DFT results

* PaRb3Sn2Te6 [C2/m, monoclinic]: r²SCAN+rVV10 formation energy -0.94 eV/atom
* Cu8Pd3Y [P3m1, trigonal]: r2SCAN states at the Fermi level 0.38 per eV per atom
* Ca3PtSb2 [Pnma, orthorhombic]: r²SCAN+rVV10 formation energy -1.15 eV/atom
* O6TaTiY [P21/c, monoclinic]: r2SCAN calculated least direct gap with spin-orbit coupling 3.92 eV
* GaHoPt [Pnma, orthorhombic]: r2SCAN electrons per atom (filled shells, Ga 4p) 2.3, band centre from the Fermi level (filled shells, Ga 4p) -3.00 eV
* As2CaCu4 [R-3m, rhombohedral]: r2SCAN (remark: metallic, and in good metals electrons carry most of the heat) bulk over shear modulus 4.09, longitudinal sound speed 4.24 km/s, transverse sound speed 1.82 km/s, mean sound speed 2.06 km/s, Debye temperature 244 K, minimum lattice thermal conductivity 0.69 W/(m K)
* Nb3WMo8 [Immm]: r2SCAN formation energy -0.10 eV/atom
* Br2H2Th [R-3m, rhombohedral]: r²SCAN+rVV10 energy above hull 0.0 meV/atom, cohesive energy 4.11 eV/atom, density 6.24 g/cm³, formation energy with spin-orbit coupling -1.313 eV/atom
* AlLa2Pt9 [Cmmm, orthorhombic]: r2SCAN mean Bader basin volume (La) 19.9 Å³, mean Bader basin volume (Pt) 19.6 Å³, mean Bader basin volume (Al) 6.2 Å³
* BBaO4Sb [Pnma, orthorhombic]: r2SCAN shear modulus 26.2 GPa, Young's modulus 67.5 GPa, Poisson ratio 0.29, density 5.13 g/cm³, hydrostatic bulk modulus 50.9 GPa, universal anisotropy index 2.4
* Al2Au3Cu4 [P-1, triclinic]: r2SCAN electrons per atom (filled shells, Cu 3d) 9.8, band centre from the Fermi level (filled shells, Cu 3d) -3.02 eV, electrons per atom (filled shells, Au 5d) 9.7, band centre from the Fermi level (filled shells, Au 5d) -5.50 eV, electrons per atom (filled shells, Al 3p) 2.7, band centre from the Fermi level (filled shells, Al 3p) -4.40 eV
* AgCu2PS4 [Pmn21, orthorhombic]: r2SCAN shear modulus 27.9 GPa, Young's modulus 74.8 GPa, Poisson ratio 0.34, density 4.43 g/cm³, hydrostatic bulk modulus 77.1 GPa, universal anisotropy index 0.28